Relaxed structures from a DFT study of the etch step (*N)2(*NH)SiF + HF(g) + H2O(g) → (*N)2SiF2···*NH2 + H2O(g) (HF adding across the Si-N back bond (to *NH), with H2O as the proton's relay; biaxially strained by +4%) on β-Si3N4(0001) with 6.0 NH2 and 6.0 NH per nm²

They can include metastable forms, forms that only their symmetry keeps from distorting, and reference structures, such as a clean host or a free molecule. Many lattices were held, and may come from another functional. Learned potentials proposed many of the starting structures, and made any amorphous part.

A slab (2 F, 46 H, 68 N, 1 O and 45 Si atoms), relaxed in r2SCAN+rVV10 with the first 60 atoms held:
162
Lattice="13.6845 0 0 -6.8422 11.8511 0 0 0 25" pbc="T T F"
H 11.343 1.016 6
H 7.133 1.415 6
H 2.05 1.52 6
H 4.501 4.966 6
H 0.291 5.365 6
H 8.892 5.47 6
H -2.341 8.916 6
H 7.133 9.316 6
H 2.05 9.421 6
H 4.728 1.94 6.36
H -0.684 2.836 6.36
H 9.639 3.125 6.359
H -2.114 5.891 6.36
H 6.159 6.786 6.36
H 2.797 7.075 6.359
H 4.728 9.841 6.36
H -0.684 10.736 6.36
H -4.045 11.026 6.359
N 9.123 0 7.197
Si 10.906 0.221 7.197
Si 8.04 1.434 7.197
Si 1.581 2.296 7.197
N -0.212 2.488 7.197
N 4.794 2.523 7.197
N 9.102 2.89 7.197
N 2.281 3.95 7.197
Si 4.064 4.171 7.197
Si 1.198 5.384 7.197
Si 8.423 6.246 7.197
N 6.631 6.438 7.197
N -2.049 6.474 7.197
N 2.26 6.84 7.197
N -4.561 7.901 7.197
Si -2.779 8.122 7.197
Si 8.04 9.334 7.197
Si 1.581 10.196 7.197
N -0.211 10.389 7.197
N 4.794 10.424 7.197
N -4.582 10.79 7.197
N 4.561 0 8.649
N 11.424 1.061 8.649
N 2.049 1.427 8.649
N 7.054 1.462 8.649
Si 5.262 1.655 8.649
Si -1.198 2.517 8.649
Si 9.621 3.729 8.649
N -2.281 3.95 8.649
N 4.582 5.011 8.649
N 0.212 5.413 8.649
N 8.891 5.378 8.649
Si -1.581 5.605 8.649
Si 5.645 6.467 8.649
Si 2.779 7.68 8.649
N 4.561 7.901 8.649
N -2.26 8.961 8.649
N 2.049 9.328 8.649
N 7.054 9.363 8.649
Si 5.262 9.555 8.649
Si -1.198 10.418 8.649
Si -4.064 11.63 8.649
N 9.125 -0.001 10.109
Si 10.903 0.193 10.078
Si 8.069 1.446 10.077
Si 1.56 2.319 10.066
N -0.22 2.484 10.08
N 4.8 2.515 10.081
N 9.111 2.897 10.077
N 2.279 3.953 10.101
Si 4.061 4.144 10.08
Si 1.223 5.398 10.076
Si 8.402 6.261 10.078
N 6.621 6.44 10.082
N -2.041 6.465 10.078
N 2.262 6.85 10.076
N -4.56 7.902 10.102
Si -2.778 8.092 10.08
Si 8.07 9.341 10.065
Si 1.556 10.213 10.077
N -0.223 10.387 10.079
N 4.798 10.414 10.078
N -4.581 10.801 10.078
N 11.441 1.043 11.518
N 2.054 1.435 11.499
N 7.062 1.464 11.513
Si 5.293 1.63 11.528
Si -1.227 2.502 11.531
Si 9.633 3.765 11.526
N 4.579 5.003 11.517
N 0.215 5.42 11.51
N 8.901 5.38 11.502
Si -1.557 5.583 11.529
Si 5.616 6.45 11.537
Si 2.782 7.71 11.525
N -2.256 8.953 11.517
N 2.042 9.327 11.511
N 7.051 9.363 11.504
Si 5.273 9.52 11.517
Si -1.231 10.402 11.531
Si -4.049 11.669 11.521
N 4.564 0.001 11.628
N -2.273 3.945 11.63
N 4.557 7.895 11.624
N -4.576 10.706 12.848
Si 10.866 0.201 12.94
Si 8.084 1.4 12.931
Si 1.589 2.364 12.887
N -0.126 2.529 12.873
N 4.715 2.569 12.859
N 9.116 2.791 12.85
Si 4.025 4.162 12.947
Si 1.229 5.355 12.931
Si 8.434 6.274 12.938
N -2.133 6.515 12.861
N 6.716 6.465 12.85
N 2.266 6.746 12.86
Si -2.821 8.107 12.945
Si 8.122 9.3 12.865
Si 1.586 10.235 12.935
N -0.136 10.434 12.864
N 4.718 10.443 12.877
N 9.114 7.899 13.044
N 2.28 3.95 13.052
N 2.286 11.841 13.07
H 4.204 9.833 13.523
H 4.456 1.98 13.646
H 9.835 2.756 13.574
H -0.422 3.236 13.552
H -2.577 5.909 13.557
H 3.012 6.674 13.556
H -3.88 10.694 13.595
H -0.462 11.082 13.583
H 6.352 6.803 13.749
H 6.294 10.099 14.099
F 2.052 1.542 14.188
N 11.33 1.105 14.328
N 7.079 1.349 14.335
N 0.211 5.266 14.316
N 9.033 5.468 14.326
N 2.172 9.386 14.314
N 7.094 9.491 14.347
H 12.305 1.372 14.398
N 4.413 5.044 14.362
H -0.499 5.983 14.414
H 1.907 8.411 14.395
N -2.437 8.998 14.363
H 6.463 2.143 14.463
H 8.719 4.518 14.477
H 5.34 5.37 14.602
H -1.463 9.199 14.551
H 6.711 8.544 14.821
H 7.642 9.953 15.071
H 10.967 0.799 15.22
H 7.554 1.135 15.202
H 3.873 4.853 15.194
H 0.651 5.056 15.201
H 9.012 6.014 15.184
H -2.93 8.693 15.197
H 2.115 9.857 15.207
F 6.393 7.39 15.457
H 7.825 7.541 16.158
O 8.762 7.735 16.437
H 8.758 7.643 17.394

A slab (1 F, 43 H, 68 N and 45 Si atoms), relaxed in r2SCAN+rVV10 with the first 60 atoms held:
157
Lattice="13.6845 0 0 -6.8422 11.8511 0 0 0 25" pbc="T T F"
H 11.343 1.016 6
H 7.133 1.415 6
H 2.05 1.52 6
H 4.501 4.966 6
H 0.291 5.365 6
H 8.892 5.47 6
H -2.341 8.916 6
H 7.133 9.316 6
H 2.05 9.421 6
H 4.728 1.94 6.36
H -0.684 2.836 6.36
H 9.639 3.125 6.359
H -2.114 5.891 6.36
H 6.159 6.786 6.36
H 2.797 7.075 6.359
H 4.728 9.841 6.36
H -0.684 10.736 6.36
H -4.045 11.026 6.359
N 9.123 0 7.197
Si 10.906 0.221 7.197
Si 8.04 1.434 7.197
Si 1.581 2.296 7.197
N -0.212 2.488 7.197
N 4.794 2.523 7.197
N 9.102 2.89 7.197
N 2.281 3.95 7.197
Si 4.064 4.171 7.197
Si 1.198 5.384 7.197
Si 8.423 6.246 7.197
N 6.631 6.438 7.197
N -2.049 6.474 7.197
N 2.26 6.84 7.197
N -4.561 7.901 7.197
Si -2.779 8.122 7.197
Si 8.04 9.334 7.197
Si 1.581 10.196 7.197
N -0.211 10.389 7.197
N 4.794 10.424 7.197
N -4.582 10.79 7.197
N 4.561 0 8.649
N 11.424 1.061 8.649
N 2.049 1.427 8.649
N 7.054 1.462 8.649
Si 5.262 1.655 8.649
Si -1.198 2.517 8.649
Si 9.621 3.729 8.649
N -2.281 3.95 8.649
N 4.582 5.011 8.649
N 0.212 5.413 8.649
N 8.891 5.378 8.649
Si -1.581 5.605 8.649
Si 5.645 6.467 8.649
Si 2.779 7.68 8.649
N 4.561 7.901 8.649
N -2.26 8.961 8.649
N 2.049 9.328 8.649
N 7.054 9.363 8.649
Si 5.262 9.555 8.649
Si -1.198 10.418 8.649
Si -4.064 11.63 8.649
N 9.123 0 10.11
Si 10.904 0.191 10.078
Si 8.067 1.446 10.077
Si 1.56 2.319 10.066
N -0.22 2.486 10.08
N 4.799 2.515 10.079
N 9.109 2.899 10.078
N 2.281 3.955 10.104
Si 4.062 4.144 10.076
Si 1.224 5.4 10.076
Si 8.4 6.262 10.078
N 6.62 6.435 10.077
N -2.043 6.464 10.077
N 2.264 6.851 10.077
N -4.561 7.899 10.107
Si -2.781 8.093 10.079
Si 8.065 9.343 10.077
Si 1.556 10.213 10.077
N -0.223 10.39 10.078
N 4.8 10.415 10.077
N -4.58 10.8 10.078
N 11.433 1.051 11.514
N 2.054 1.438 11.499
N 7.057 1.47 11.513
Si 5.286 1.627 11.524
Si -1.23 2.502 11.529
Si 9.632 3.762 11.526
N 4.587 5.004 11.512
N 0.214 5.422 11.51
N 8.884 5.375 11.512
Si -1.558 5.583 11.527
Si 5.613 6.459 11.526
Si 2.787 7.714 11.526
N -2.255 8.956 11.512
N 2.038 9.326 11.512
N 7.055 9.361 11.508
Si 5.287 9.53 11.525
Si -1.233 10.408 11.527
Si -4.059 11.661 11.527
N 4.559 0.001 11.628
N -2.275 3.947 11.63
N 4.56 7.899 11.625
N -4.598 10.707 12.847
Si 10.864 0.201 12.935
Si 8.079 1.403 12.931
Si 1.585 2.364 12.885
N -0.128 2.533 12.872
N 4.703 2.564 12.857
N 9.118 2.792 12.858
Si 4.018 4.16 12.932
Si 1.229 5.36 12.931
Si 8.433 6.294 12.932
N -2.141 6.515 12.856
N 6.707 6.495 12.861
N 2.271 6.745 12.859
Si -2.825 8.114 12.937
Si 8.072 9.309 12.932
Si 1.588 10.241 12.933
N -0.135 10.449 12.858
N 4.704 10.459 12.857
N 2.279 3.953 13.056
N -4.564 7.904 13.071
N 2.281 11.849 13.074
H 4.404 1.965 13.622
H 9.865 2.715 13.552
H -0.429 3.233 13.555
H -2.574 5.907 13.554
H 3.015 6.674 13.558
H 6.402 7.186 13.551
H 4.284 9.85 13.561
H -0.453 11.116 13.562
H -3.978 10.782 13.651
F 2.057 1.549 14.188
N 11.32 1.118 14.324
N 7.065 1.356 14.33
N 4.472 5.064 14.325
N 0.209 5.28 14.316
N 8.994 5.438 14.322
N -2.356 9.007 14.333
N 7.053 9.237 14.324
N 2.147 9.385 14.322
H 12.303 1.353 14.399
H 6.421 2.133 14.43
H 8.725 4.463 14.383
H 5.447 5.335 14.387
H -0.497 6.002 14.403
H 1.872 8.411 14.386
H -1.373 9.24 14.407
H 6.378 9.991 14.402
H 10.961 0.79 15.211
H 7.538 1.175 15.205
H 4.117 4.745 15.217
H 0.655 5.088 15.203
H 8.883 5.904 15.212
H -2.721 8.682 15.218
H 7.536 9.105 15.203
H 2.04 9.852 15.213

A slab (2 F, 46 H, 68 N, 1 O and 45 Si atoms), relaxed in r2SCAN+rVV10 with the first 60 atoms held:
162
Lattice="13.6845 0 0 -6.8422 11.8511 0 0 0 25" pbc="T T F"
H 11.343 1.016 6
H 7.133 1.415 6
H 2.05 1.52 6
H 4.501 4.966 6
H 0.291 5.365 6
H 8.892 5.47 6
H -2.341 8.916 6
H 7.133 9.316 6
H 2.05 9.421 6
H 4.728 1.94 6.36
H -0.684 2.836 6.36
H 9.639 3.125 6.359
H -2.114 5.891 6.36
H 6.159 6.786 6.36
H 2.797 7.075 6.359
H 4.728 9.841 6.36
H -0.684 10.736 6.36
H -4.045 11.026 6.359
N 9.123 0 7.197
Si 10.906 0.221 7.197
Si 8.04 1.434 7.197
Si 1.581 2.296 7.197
N -0.212 2.488 7.197
N 4.794 2.523 7.197
N 9.102 2.89 7.197
N 2.281 3.95 7.197
Si 4.064 4.171 7.197
Si 1.198 5.384 7.197
Si 8.423 6.246 7.197
N 6.631 6.438 7.197
N -2.049 6.474 7.197
N 2.26 6.84 7.197
N -4.561 7.901 7.197
Si -2.779 8.122 7.197
Si 8.04 9.334 7.197
Si 1.581 10.196 7.197
N -0.211 10.389 7.197
N 4.794 10.424 7.197
N -4.582 10.79 7.197
N 4.561 0 8.649
N 11.424 1.061 8.649
N 2.049 1.427 8.649
N 7.054 1.462 8.649
Si 5.262 1.655 8.649
Si -1.198 2.517 8.649
Si 9.621 3.729 8.649
N -2.281 3.95 8.649
N 4.582 5.011 8.649
N 0.212 5.413 8.649
N 8.891 5.378 8.649
Si -1.581 5.605 8.649
Si 5.645 6.467 8.649
Si 2.779 7.68 8.649
N 4.561 7.901 8.649
N -2.26 8.961 8.649
N 2.049 9.328 8.649
N 7.054 9.363 8.649
Si 5.262 9.555 8.649
Si -1.198 10.418 8.649
Si -4.064 11.63 8.649
N 9.124 0.003 10.103
Si 10.907 0.19 10.079
Si 8.071 1.443 10.065
Si 1.561 2.32 10.066
N -0.22 2.486 10.081
N 4.798 2.515 10.08
N 9.108 2.899 10.08
N 2.283 3.955 10.101
Si 4.061 4.146 10.077
Si 1.225 5.4 10.076
Si 8.4 6.263 10.077
N 6.62 6.432 10.078
N -2.041 6.465 10.078
N 2.267 6.849 10.077
N 9.123 7.898 10.104
Si -2.782 8.094 10.083
Si 8.064 9.341 10.077
Si 1.557 10.212 10.077
N -0.223 10.395 10.082
N 4.801 10.415 10.078
N -4.582 10.799 10.077
N 11.431 1.051 11.517
N 2.059 1.442 11.498
N 7.052 1.469 11.508
Si 5.272 1.618 11.517
Si -1.229 2.5 11.532
Si 9.639 3.771 11.522
N 4.597 4.995 11.517
N 0.219 5.415 11.51
N 8.884 5.374 11.512
Si -1.551 5.588 11.53
Si 5.617 6.458 11.53
Si 2.789 7.717 11.525
N -2.264 8.957 11.515
N 2.056 9.331 11.503
N 7.055 9.359 11.507
Si 5.289 9.529 11.527
Si -1.233 10.4 11.537
Si -4.065 11.658 11.526
N -2.272 3.949 11.632
N 4.564 7.897 11.625
N -2.288 11.85 11.626
N -0.127 10.42 12.848
N -4.613 10.718 12.849
Si 10.869 0.197 12.941
Si 8.124 1.39 12.864
Si 1.58 2.36 12.885
N -0.131 2.523 12.877
N 4.716 2.549 12.878
N 9.128 2.794 12.86
Si 4.02 4.16 12.938
Si 1.234 5.358 12.932
Si 8.441 6.3 12.934
N -2.124 6.526 12.855
N 6.712 6.49 12.864
N 2.269 6.746 12.853
Si 8.07 9.309 12.933
Si 1.588 10.223 12.936
N 4.713 10.46 12.861
Si -2.82 8.119 12.953
N 2.277 11.845 13.042
N 2.284 3.945 13.054
N -4.564 7.908 13.063
H 9.9 2.679 13.525
H 6.41 7.188 13.549
H 4.298 1.936 13.577
H -0.439 3.208 13.572
H -2.523 5.924 13.578
H 2.985 6.714 13.579
H 4.28 9.854 13.563
H -0.506 10.736 13.746
H -4.009 10.817 13.662
F 2.068 1.546 14.183
H 6.358 2.236 14.162
N 4.476 5.058 14.33
N 0.224 5.275 14.323
N 9.017 5.449 14.318
N 7.053 9.229 14.324
N 2.179 9.422 14.331
N 11.246 1.104 14.353
N 7.114 1.566 14.357
H 8.78 4.468 14.389
H 5.443 5.354 14.393
H -0.457 6.018 14.432
N -2.409 8.98 14.37
H 6.37 9.973 14.416
H 12.219 1.31 14.538
H 1.859 8.475 14.488
H -1.48 9.278 14.627
H 6.68 0.606 14.819
H 7.702 1.933 15.106
H 10.759 0.799 15.19
H 4.113 4.756 15.223
H 0.677 5.063 15.201
H 8.95 5.916 15.211
H -3.005 8.898 15.178
H 7.519 9.064 15.206
H 2.157 9.974 15.185
F -0.489 11.366 15.459
H 0.95 11.524 16.179
O 1.881 11.754 16.443
H 1.9 11.655 17.399

A slab (1 F, 43 H, 68 N and 45 Si atoms), relaxed in r2SCAN+rVV10 with the first 60 atoms held:
157
Lattice="13.6845 0 0 -6.8422 11.8511 0 0 0 25" pbc="T T F"
H 11.343 1.016 6
H 7.133 1.415 6
H 2.05 1.52 6
H 4.501 4.966 6
H 0.291 5.365 6
H 8.892 5.47 6
H -2.341 8.916 6
H 7.133 9.316 6
H 2.05 9.421 6
H 4.728 1.94 6.36
H -0.684 2.836 6.36
H 9.639 3.125 6.359
H -2.114 5.891 6.36
H 6.159 6.786 6.36
H 2.797 7.075 6.359
H 4.728 9.841 6.36
H -0.684 10.736 6.36
H -4.045 11.026 6.359
N 9.123 0 7.197
Si 10.906 0.221 7.197
Si 8.04 1.434 7.197
Si 1.581 2.296 7.197
N -0.212 2.488 7.197
N 4.794 2.523 7.197
N 9.102 2.89 7.197
N 2.281 3.95 7.197
Si 4.064 4.171 7.197
Si 1.198 5.384 7.197
Si 8.423 6.246 7.197
N 6.631 6.438 7.197
N -2.049 6.474 7.197
N 2.26 6.84 7.197
N -4.561 7.901 7.197
Si -2.779 8.122 7.197
Si 8.04 9.334 7.197
Si 1.581 10.196 7.197
N -0.211 10.389 7.197
N 4.794 10.424 7.197
N -4.582 10.79 7.197
N 4.561 0 8.649
N 11.424 1.061 8.649
N 2.049 1.427 8.649
N 7.054 1.462 8.649
Si 5.262 1.655 8.649
Si -1.198 2.517 8.649
Si 9.621 3.729 8.649
N -2.281 3.95 8.649
N 4.582 5.011 8.649
N 0.212 5.413 8.649
N 8.891 5.378 8.649
Si -1.581 5.605 8.649
Si 5.645 6.467 8.649
Si 2.779 7.68 8.649
N 4.561 7.901 8.649
N -2.26 8.961 8.649
N 2.049 9.328 8.649
N 7.054 9.363 8.649
Si 5.262 9.555 8.649
Si -1.198 10.418 8.649
Si -4.064 11.63 8.649
N 9.123 0 10.11
Si 10.904 0.191 10.078
Si 8.067 1.446 10.077
Si 1.56 2.319 10.066
N -0.22 2.487 10.079
N 4.798 2.515 10.079
N 9.109 2.899 10.078
N 2.281 3.955 10.103
Si 4.061 4.144 10.076
Si 1.224 5.4 10.076
Si 8.4 6.262 10.078
N 6.62 6.435 10.077
N -2.042 6.465 10.077
N 2.264 6.851 10.078
N -4.561 7.899 10.108
Si -2.781 8.093 10.079
Si 8.065 9.343 10.077
Si 1.556 10.213 10.078
N -0.223 10.389 10.078
N 4.8 10.415 10.077
N -4.58 10.8 10.078
N 11.433 1.051 11.514
N 2.054 1.439 11.499
N 7.057 1.47 11.512
Si 5.286 1.627 11.523
Si -1.229 2.502 11.529
Si 9.632 3.762 11.526
N 4.587 5.003 11.512
N 0.215 5.422 11.511
N 8.883 5.374 11.512
Si -1.558 5.584 11.527
Si 5.613 6.458 11.526
Si 2.787 7.714 11.526
N -2.256 8.956 11.512
N 2.038 9.326 11.512
N 7.055 9.361 11.508
Si 5.288 9.53 11.525
Si -1.234 10.407 11.527
Si -4.06 11.661 11.527
N 4.559 0.001 11.627
N -2.275 3.947 11.63
N 4.561 7.899 11.625
N -4.6 10.709 12.848
Si 10.863 0.202 12.934
Si 8.078 1.403 12.93
Si 1.586 2.364 12.884
N -0.128 2.532 12.872
N 4.702 2.563 12.856
N 9.119 2.791 12.858
Si 4.019 4.16 12.932
Si 1.23 5.36 12.93
Si 8.434 6.294 12.933
N -2.141 6.515 12.856
N 6.707 6.495 12.861
N 2.271 6.746 12.86
Si -2.826 8.115 12.938
Si 8.072 9.31 12.933
Si 1.588 10.241 12.933
N -0.135 10.448 12.858
N 4.703 10.459 12.856
N 2.28 3.953 13.056
N -4.565 7.904 13.071
N 2.28 11.85 13.074
H 6.404 7.19 13.549
H 4.408 1.965 13.623
H 9.866 2.713 13.551
H -0.429 3.232 13.555
H -2.572 5.907 13.555
H 3.014 6.675 13.558
H 4.282 9.85 13.559
H -0.454 11.116 13.562
H -3.98 10.785 13.652
F 2.057 1.551 14.189
N 11.32 1.115 14.324
N 7.063 1.356 14.329
N 4.471 5.064 14.326
N 0.211 5.279 14.317
N 8.998 5.436 14.319
N -2.356 9.009 14.332
N 7.05 9.239 14.323
N 2.145 9.387 14.324
H 12.304 1.348 14.399
H 6.423 2.135 14.43
H 8.729 4.46 14.378
H 5.446 5.335 14.389
H -0.493 6.003 14.406
H 1.868 8.413 14.389
H -1.372 9.244 14.401
H 6.372 9.989 14.4
H 10.961 0.784 15.21
H 7.539 1.175 15.203
H 4.118 4.741 15.216
H 0.658 5.083 15.203
H 8.889 5.898 15.212
H -2.715 8.685 15.22
H 7.524 9.099 15.206
H 2.035 9.856 15.213

A slab (2 F, 46 H, 68 N, 1 O and 45 Si atoms), relaxed in r2SCAN+rVV10 with the first 60 atoms held:
162
Lattice="13.6845 0 0 -6.8422 11.8511 0 0 0 25" pbc="T T F"
H 11.343 1.016 6
H 7.133 1.415 6
H 2.05 1.52 6
H 4.501 4.966 6
H 0.291 5.365 6
H 8.892 5.47 6
H -2.341 8.916 6
H 7.133 9.316 6
H 2.05 9.421 6
H 4.728 1.94 6.36
H -0.684 2.836 6.36
H 9.639 3.125 6.359
H -2.114 5.891 6.36
H 6.159 6.786 6.36
H 2.797 7.075 6.359
H 4.728 9.841 6.36
H -0.684 10.736 6.36
H -4.045 11.026 6.359
N 9.123 0 7.197
Si 10.906 0.221 7.197
Si 8.04 1.434 7.197
Si 1.581 2.296 7.197
N -0.212 2.488 7.197
N 4.794 2.523 7.197
N 9.102 2.89 7.197
N 2.281 3.95 7.197
Si 4.064 4.171 7.197
Si 1.198 5.384 7.197
Si 8.423 6.246 7.197
N 6.631 6.438 7.197
N -2.049 6.474 7.197
N 2.26 6.84 7.197
N -4.561 7.901 7.197
Si -2.779 8.122 7.197
Si 8.04 9.334 7.197
Si 1.581 10.196 7.197
N -0.211 10.389 7.197
N 4.794 10.424 7.197
N -4.582 10.79 7.197
N 4.561 0 8.649
N 11.424 1.061 8.649
N 2.049 1.427 8.649
N 7.054 1.462 8.649
Si 5.262 1.655 8.649
Si -1.198 2.517 8.649
Si 9.621 3.729 8.649
N -2.281 3.95 8.649
N 4.582 5.011 8.649
N 0.212 5.413 8.649
N 8.891 5.378 8.649
Si -1.581 5.605 8.649
Si 5.645 6.467 8.649
Si 2.779 7.68 8.649
N 4.561 7.901 8.649
N -2.26 8.961 8.649
N 2.049 9.328 8.649
N 7.054 9.363 8.649
Si 5.262 9.555 8.649
Si -1.198 10.418 8.649
Si -4.064 11.63 8.649
N 9.123 0.001 10.107
Si 10.904 0.19 10.077
Si 8.069 1.445 10.076
Si 1.557 2.319 10.065
N -0.221 2.488 10.081
N 4.798 2.516 10.08
N 9.107 2.9 10.078
N 2.28 3.955 10.104
Si 4.056 4.142 10.064
Si 1.22 5.402 10.078
Si 8.404 6.262 10.079
N 6.62 6.433 10.079
N -2.043 6.464 10.077
N 2.267 6.849 10.082
N 9.123 7.897 10.102
Si -2.784 8.092 10.079
Si 8.064 9.341 10.081
Si 1.555 10.213 10.081
N -0.225 10.387 10.08
N 4.801 10.417 10.075
N -4.581 10.8 10.078
N 11.431 1.054 11.512
N 2.057 1.447 11.5
N 7.055 1.473 11.511
Si 5.29 1.611 11.514
Si -1.235 2.504 11.529
Si 9.627 3.762 11.529
N 4.583 5.005 11.509
N 0.213 5.412 11.512
N 8.873 5.373 11.516
Si -1.562 5.585 11.53
Si 5.61 6.475 11.517
Si 2.785 7.721 11.531
N -2.268 8.953 11.512
N 2.041 9.332 11.515
N 7.057 9.354 11.507
Si 5.296 9.537 11.526
Si -1.238 10.396 11.532
Si -4.064 11.659 11.527
N -2.28 3.948 11.631
N 4.561 7.905 11.62
N -2.286 11.848 11.626
N -4.627 10.728 12.844
Si 10.86 0.202 12.932
Si 8.076 1.397 12.931
Si 1.575 2.362 12.886
N -0.132 2.538 12.874
N 4.696 2.546 12.856
N 9.11 2.793 12.86
Si 3.992 4.121 12.869
Si 1.224 5.381 12.937
Si 8.428 6.293 12.939
N -2.15 6.518 12.854
N 6.683 6.473 12.876
N 2.266 6.752 12.853
Si -2.845 8.115 12.942
Si 1.586 10.238 12.945
N -0.136 10.428 12.856
N 4.702 10.464 12.85
Si 8.059 9.32 12.96
N 9.12 0.001 13.064
N 2.279 3.959 13.065
N 9.098 7.903 13.057
H 4.338 1.928 13.581
H 9.856 2.715 13.555
H -0.434 3.23 13.565
H -2.564 5.915 13.569
H 6.372 7.155 13.57
H 4.291 9.852 13.558
H -0.477 11.041 13.597
H 2.789 6.924 13.719
H -4.098 10.881 13.698
H 5.628 5.209 14.142
F 2.068 1.557 14.187
N 11.315 1.116 14.323
N 7.06 1.339 14.327
N 0.222 5.295 14.33
N 8.975 5.439 14.331
N -2.385 8.997 14.34
H 12.301 1.335 14.406
H 6.401 2.099 14.432
H 8.731 4.455 14.362
N 4.664 4.9 14.35
H -0.491 6.013 14.403
N 7.137 9.356 14.384
N 2.156 9.456 14.356
H -1.399 9.163 14.493
H 6.377 10.016 14.455
H 1.98 8.49 14.585
H 4.131 5.837 14.791
H 4.709 4.231 15.116
H 7.055 8.602 15.055
H 10.953 0.787 15.208
H 7.523 1.142 15.204
H 0.701 5.175 15.214
H 8.762 5.886 15.215
H -2.868 8.781 15.201
H 2.296 10.009 15.188
F 3.653 6.895 15.321
H 5.164 7.136 15.928
O 6.125 7.085 16.164
H 6.156 7.271 17.106

A slab (2 F, 46 H, 68 N, 1 O and 45 Si atoms), relaxed in r2SCAN+rVV10 with the first 60 atoms held:
162
Lattice="13.6845 0 0 -6.8422 11.8511 0 0 0 25" pbc="T T F"
H 11.343 1.016 6
H 7.133 1.415 6
H 2.05 1.52 6
H 4.501 4.966 6
H 0.291 5.365 6
H 8.892 5.47 6
H -2.341 8.916 6
H 7.133 9.316 6
H 2.05 9.421 6
H 4.728 1.94 6.36
H -0.684 2.836 6.36
H 9.639 3.125 6.359
H -2.114 5.891 6.36
H 6.159 6.786 6.36
H 2.797 7.075 6.359
H 4.728 9.841 6.36
H -0.684 10.736 6.36
H -4.045 11.026 6.359
N 9.123 0 7.197
Si 10.906 0.221 7.197
Si 8.04 1.434 7.197
Si 1.581 2.296 7.197
N -0.212 2.488 7.197
N 4.794 2.523 7.197
N 9.102 2.89 7.197
N 2.281 3.95 7.197
Si 4.064 4.171 7.197
Si 1.198 5.384 7.197
Si 8.423 6.246 7.197
N 6.631 6.438 7.197
N -2.049 6.474 7.197
N 2.26 6.84 7.197
N -4.561 7.901 7.197
Si -2.779 8.122 7.197
Si 8.04 9.334 7.197
Si 1.581 10.196 7.197
N -0.211 10.389 7.197
N 4.794 10.424 7.197
N -4.582 10.79 7.197
N 4.561 0 8.649
N 11.424 1.061 8.649
N 2.049 1.427 8.649
N 7.054 1.462 8.649
Si 5.262 1.655 8.649
Si -1.198 2.517 8.649
Si 9.621 3.729 8.649
N -2.281 3.95 8.649
N 4.582 5.011 8.649
N 0.212 5.413 8.649
N 8.891 5.378 8.649
Si -1.581 5.605 8.649
Si 5.645 6.467 8.649
Si 2.779 7.68 8.649
N 4.561 7.901 8.649
N -2.26 8.961 8.649
N 2.049 9.328 8.649
N 7.054 9.363 8.649
Si 5.262 9.555 8.649
Si -1.198 10.418 8.649
Si -4.064 11.63 8.649
N 9.122 -0.001 10.103
Si 10.897 0.191 10.072
Si 8.065 1.442 10.078
Si 1.563 2.32 10.065
N -0.219 2.486 10.079
N 4.801 2.515 10.082
N 9.109 2.898 10.08
N 2.282 3.955 10.101
Si 4.063 4.143 10.077
Si 1.226 5.401 10.074
Si 8.4 6.265 10.075
N 6.62 6.431 10.078
N -2.043 6.467 10.076
N 2.262 6.854 10.081
N -4.56 7.899 10.105
Si -2.782 8.097 10.078
Si 8.066 9.342 10.078
Si 1.555 10.211 10.083
N -0.223 10.389 10.077
N 4.799 10.415 10.078
N -4.58 10.799 10.079
N 11.418 1.06 11.506
N 2.059 1.44 11.496
N 7.062 1.469 11.516
Si 5.29 1.628 11.529
Si -1.232 2.501 11.522
Si 9.633 3.764 11.523
N 4.582 5.002 11.514
N 0.212 5.413 11.508
N 8.892 5.382 11.513
Si -1.557 5.584 11.52
Si 5.607 6.456 11.525
Si 2.778 7.723 11.533
N -2.263 8.963 11.508
N 2.04 9.333 11.518
N 7.058 9.348 11.508
Si 5.291 9.521 11.52
Si -1.229 10.41 11.528
Si -4.058 11.661 11.527
N 4.56 0.002 11.629
N -2.274 3.95 11.627
N 4.557 7.895 11.627
N -2.129 6.533 12.843
N -0.128 10.435 12.849
N 4.735 10.467 12.841
N -4.617 10.72 12.85
Si 10.865 0.184 12.914
Si 8.081 1.399 12.939
Si 1.588 2.357 12.883
N -0.129 2.508 12.865
N 4.706 2.569 12.86
N 9.101 2.807 12.857
Si 4.013 4.16 12.936
Si 1.224 5.355 12.925
Si 8.429 6.307 12.919
N 6.704 6.492 12.86
N 2.255 6.745 12.863
Si -2.824 8.129 12.937
Si 8.063 9.315 12.943
Si 1.594 10.239 12.964
N 9.137 0.008 13.057
N 2.27 3.949 13.059
N -4.562 7.907 13.071
H 6.401 7.191 13.544
H 4.446 1.976 13.644
H -0.46 3.144 13.59
H -2.473 5.939 13.592
H 2.991 6.683 13.57
H -0.472 11.029 13.603
H 9.724 2.925 13.653
H 4.503 9.905 13.657
H -4.037 10.836 13.677
F 2.051 1.546 14.189
H 12.481 1.042 14.315
N 4.449 5.069 14.33
N 0.196 5.3 14.336
N -2.353 9.002 14.338
N 7.075 9.207 14.348
N 11.484 0.849 14.416
N 7.101 1.347 14.351
H 8.424 4.552 14.448
H 5.418 5.356 14.407
N 8.92 5.437 14.359
N 2.021 9.457 14.41
H 6.472 2.118 14.532
H -0.349 6.15 14.455
H 1.9 8.46 14.504
H -1.369 9.207 14.461
H 6.405 9.935 14.566
H 11.08 1.709 14.785
H -1.616 4.287 14.89
H 10.53 4.507 14.889
O 11.227 3.862 15.133
H 2.697 9.842 15.059
H 7.529 1.005 15.2
H 4.079 4.766 15.22
H 0.71 5.114 15.192
H 8.752 5.981 15.201
H -2.791 8.754 15.214
H 7.546 8.921 15.196
H 4.513 11.549 15.342
F 4.433 10.658 15.841
